Calculated properties

## monoclinic HfO2 [P21/c], interstitial F, net spin 1 μB at charge 0 and 0 μB at charge -1, in a metastable form at charge 0
hybrid DFT (HSE06) results
remark: such barriers missed their lab check, and real ones can be far lower
classical electron capture barrier at charge 0 from the configuration coordinate diagram: 1.12 eV

## β-Si3N4 [P63/m], Pd on Si's site, net spin 1 μB at charge +1 and 2 μB at charge 0
DD-r2SCAN results
remark: the spin is unsure; such barriers missed their lab check, and real ones can be far lower
classical hole-capture energy barrier from the crossing of the configuration-coordinate curves, initial charge 0: 0.02 eV
Marcus hole-capture barrier, q = 0: 0.01 eV